Calculated properties

rhombohedral MgS₇Zn₆ [R3m] / DFT-HSE06 / theoretical minimum vertical band gap: 3.438 eV / median of the energy distribution of optical transitions: 7.612 eV
rhombohedral O₁₂Ti₃Y₄ [R-3] / DD-RSH-CAM / theoretical minimum vertical band gap: 5.456 eV
tetragonal Ca₂CsKSb₂ [P4mm], fixed CsKCa₂Bi₂ cell / WC / theoretical minimum vertical band gap: 1.434 eV
trigonal As₂Cu₂Th [P-3m1], fixed ThCu₂P₂ cell / DFT-HSE06 (remark: doubtful: the gap is so narrow that the bands may be crossed or inverted) / theoretical minimum vertical band gap: 0.850 eV
monoclinic Ba₂O₄Si [P2₁/m] / r2SCAN50 / theoretical minimum vertical band gap: 9.173 eV
SeO2 [P42/mnm] / HSE06+D3(BJ) (remark: doubtful) / theoretical minimum vertical band gap: 1.270 eV
trigonal La₂LuO₆Y [P-3m1] / SCAN / theoretical minimum vertical band gap: 2.521 eV
rhombohedral AlO₆ScY₂ [R-3], +1.6% strain along [0001], no Poisson relaxation / PBE0 / theoretical minimum vertical band gap: 7.056 eV
monoclinic Al₂CaO₅Sr [Cm] / MGGAC / theoretical minimum vertical band gap: 4.176 eV
orthorhombic Ge₂O₈SiSn [Pmmm], uniaxial strain ε = +1% along [001] / DFT-HSE06 / theoretical minimum vertical band gap: 3.479 eV
CH4N2Se [P-421m], +3% biaxial strain in the (001) plane, other dimensions held / DD-r2SCANH / theoretical minimum vertical band gap: 6.639 eV
rhombohedral PbTe₂Zn [R3m], (0001) plane strained biaxially by +2%, remaining dimensions unchanged / r2SCAN+D3(BJ) / theoretical minimum vertical band gap: 0.936 eV
tetragonal AgCaFTe [P4/nmm], uniaxial strain ε = -0.5% along [001] / DD-r2SCANH / theoretical minimum vertical band gap: 2.576 eV
Ba3ZrTi2O9 [Amm2], +0.5% biaxial strain in the (001) plane / LAK / theoretical minimum vertical band gap: 2.780 eV
monoclinic F₅GaPb [C2/c] / DFT-r2SCAN / theoretical minimum vertical band gap: 5.088 eV
tetragonal Ga₂Se₂Te [I4₁md], under biaxial strain of -1.5% in the (001) plane / DFT-PBEsol / theoretical minimum vertical band gap: 1.580 eV